{"compound": "Ca3Al3N5", "space_group": "P-1", "method": "r2SCAN", "shear modulus [GPa]": 65, "Young's modulus [GPa]": 165}
{"compound": "rubidium perrhenate", "space_group": "No. 88", "method": "r2SCAN+rVV10", "shear modulus [GPa]": 12, "Young's modulus [GPa]": 30}
{"compound": "In₂KSb₂", "space_group": "No. 194", "method": "r2SCAN+rVV10", "shear modulus [GPa]": 12, "Young's modulus [GPa]": 32}
{"compound": "MoYB₃", "space_group": "No. 11", "method": "r2SCAN", "shear modulus [GPa]": 162, "Young's modulus [GPa]": 385}
{"compound": "Mg2ZnO3", "space_group": "Cmc21", "method": "r2SCAN", "shear modulus [GPa]": 47, "Young's modulus [GPa]": 127}
{"compound": "MgBaO₂", "space_group": "No. 152", "method": "r2SCAN", "shear modulus [GPa]": 43, "Young's modulus [GPa]": 110}
{"compound": "MnMgTe₂", "space_group": "No. 115", "method": "r2SCAN", "shear modulus [GPa]": 13, "Young's modulus [GPa]": 35}
{"compound": "PtHf₂N", "space_group": "No. 63", "method": "r2SCAN", "shear modulus [GPa]": 82, "Young's modulus [GPa]": 219}